Calculated properties

PBE0-D3(BJ) run on gaseous SbMe2(NMe2) finished: shortest Sb–C bond distance between the central atom and a ligand = 2.149 Å, r_max(Sb–C), central atom to ligand = 2.162 Å, coordination bond length Sb-N, central atom to ligand = 2.040 Å, IAO charge on the central Sb = 0.88 e, q(Sb) of the central atom from Bader analysis = 1.27 e
PBE0-D3(BJ) run on gaseous SbMe2(OMe) finished: shortest Sb–C bond distance between the central atom and a ligand = 2.138 Å, r_max(Sb–C), central atom to ligand = 2.151 Å, coordination bond length Sb-O, central atom to ligand = 1.979 Å, IAO charge on the central Sb = 0.99 e, q(Sb) of the central atom from Bader analysis = 1.35 e
PBE0-D3(BJ) run on gaseous SbMe2(tBu) finished: shortest Sb–C bond distance between the central atom and a ligand = 2.157 Å, r_max(Sb–C), central atom to ligand = 2.203 Å, IAO charge on the central Sb = 0.69 e, q(Sb) of the central atom from Bader analysis = 1.04 e
ωB97X-D3(BJ) run on gaseous SbMe2(NHMe)⁻, doublet, anion of: dimethyl(methylamido)antimony (remark: the ion is at best metastable) finished: shortest Sb–C bond length (central atom to ligand) = 2.176 Å, center-to-ligand d_max(Sb–C) = 2.276 Å, Sb–N interatomic distance = 2.266 Å, bond angle ∠(C–Sb–C) = 85 deg, smallest carbon–antimony–nitrogen angle = 84 deg, maximum C-Sb-N angle = 139 deg
PBE0-D3(BJ) run on gaseous SbMe2(iBu) finished: shortest Sb–C bond distance between the central atom and a ligand = 2.157 Å, r_max(Sb–C), central atom to ligand = 2.169 Å, IAO charge on the central Sb = 0.71 e, q(Sb) of the central atom from Bader analysis = 1.06 e